1. TiFeCo2 [P4/mmm]: r²SCAN with spin–orbit coupling magnetic anisotropy constant -0.023 MJ/m³, magnetic anisotropy energy -0.0024 meV per magnetic atom